{"compound": "SrFe₂O₆", "space_group": "P3̄1m, no. 162", "method": "SevenNet-0 (machine-learned potential)", "remark": "not the ground state", "shear modulus (Hill average) [GPa]": 22.29, "Young's modulus (Hill average) [GPa]": 59.40, "elastic constant C11 [GPa]": 108.8, "elastic constant C12 [GPa]": 55.75, "elastic constant C13 [GPa]": 37.00, "elastic constant C33 [GPa]": 72.87}
{"compound": "InRu2Al3", "space_group": "P4/mmm", "method": "DFT-PBEsol", "remark": "without LO-TO splitting", "top optical phonon [cm⁻¹]": 436}